DFT results

Crystal  Symmetry  System  Theory  Ionization potential [eV]
tetragonal In$_{2}$GeTe(101) surface  No. 122  top layer half a layer of In, then Te, from the bulk band edges  r²SCAN+rVV10  4.77
triclinic CaB$_{3}$O$_{3}$(OH)$_{5}$·H$_{2}$O(010) surface  No. 2  top layer H, then O$_{2}$H, from the bulk band edges  HSE06  8.19
cubic ordered Ga$_{0.75}$Al$_{0.25}$Sb(100) surface  No. 215  top layer half a layer of Ga, then 2 Sb, from the bulk band edges  r²SCAN+rVV10  4.56
orthorhombic Ca$_{5}$Ga$_{2}$Sb$_{6}$(010) surface  No. 55  top layer Sb, then Sb and Ca, from the bulk band edges  r²SCAN+rVV10  3.90